DFT results

compound  case  theory  remark  result
Si(100)-2×1 with the dangling bond of every dimer atom saturated by one H  etch step (*Si)2(*SiH)SiH + HCl(g) → (*Si)2SiHCl + *SiH2 (HCl breaking the Si-Si dimer bond; biaxially strained by -2%), cell area 1.14 nm²  transition-state theory on HSE06-D3(BJ)//r2SCAN+rVV10 with a CCSD(T) cluster correction  r2SCAN+rVV10 missed its lab check on barriers  base-10 logarithm of the reaction rate in s⁻¹ per unoccupied site, starting from the gaseous reactant at 1 Torr and 25 °C -21.7; base-10 logarithm of the reaction rate in s⁻¹ per unoccupied site, starting from the gaseous reactant at 1 Torr and 250 °C -11.0; base-10 logarithm of the reaction rate in s⁻¹ per unoccupied site, starting from the gaseous reactant at 1 Torr and 600 °C -5.2; log₁₀ of the surface reaction rate constant k (s⁻¹) from the adsorbed state at 25 °C -15.1
amorphous SiO$_2$ surface bearing 4.1 OH groups per nm²  reaction O-H* + SiCl4 → O-SiCl3* + HCl (first ligand exchange), 1.45 nm² supercell  transition-state theory on ωB97M-V//r2SCAN+rVV10 with a CCSD(T) cluster correction  r2SCAN+rVV10 missed its lab check on barriers; one patch of a glass that a learned potential made  log₁₀ of the rate of crossing the barrier from the gas, per free site, in s⁻¹, at p = 1 Torr and T = 100 °C -8.7; log₁₀ of the rate of crossing the barrier from the gas, per free site, in s⁻¹, at p = 1 Torr and T = 200 °C -6.9; log₁₀ of the rate of crossing the barrier from the gas, per free site, in s⁻¹, at p = 1 Torr and T = 300 °C -5.6; log₁₀ of the rate of crossing the barrier from the gas, per free site, in s⁻¹, at p = 1 Torr and T = 400 °C -4.7; log10 k (s⁻¹) for barrier crossing from the adsorbed state, 100 °C -5.7; log10 k (s⁻¹) for barrier crossing from the adsorbed state, 200 °C -2.2